First-principles data

crystal & space group & case & theory & remark & result \\
\hline
sinoite (Si$_{2}$N$_{2}$O) & - & Ti at the Si position, charge -1, spin 1/2, about C1 symmetry, nucleus: Si with 1 O at 1.63 Å and 3 N at 1.67 to 1.74 Å, 3.02 Å from the atom with the most spin & DD-PBE0 on HSE06 geometries & the isotropic part lacks core polarization & isotropic ²⁹Si hyperfine coupling a -12.7 MHz; axial ²⁹Si hyperfine coupling b (A∥ = a + 2b) -1.17 MHz \\
beta-Ga2O3 & C2/m & Ti on Ga's site, in its lowest form at each charge & HSE06 & the supercell may bias an open shell's anisotropy; not checked against measurements & transition level above the valence band top at a hydrostatic volume change of -1.5% (+1/0) 3.548 eV; transition level above the valence band top at a hydrostatic volume change of +1.5% (+1/0) 3.466 eV; transition level above the valence band top at -2% biaxial strain in the (001) plane (+1/0) 3.616 eV; transition level above the valence band top at +2% biaxial strain in the (001) plane (+1/0) 3.292 eV; transition level above the valence band top at -1% strain under uniaxial stress along [100] (+1/0) 3.516 eV; transition level above the valence band top at +1% strain under uniaxial stress along [100] (+1/0) 3.495 eV \\